formula	space group	system	method	remark	ΔE_sub [eV]
Pd2Sb	Cc, No. 9	As_Sb defect (9-fold site), 1 of 12 replaced	r2SCAN	-	0.25
Sr2Rh3Sn	R-3m	Bi substituting for Sn, 1 in 4	r2SCAN	-	0.47
TiW2AlC2	P63/mmc	Ga substituting for Al, 1 in 8	PBEsol	-	0.17
Be3HgZn2Te6	P3m1	P substituting for Te (next to 3 Be and 1 Zn), 1 in 18	MS1	doubtful: it includes the strain energy of another functional's geometry	1.00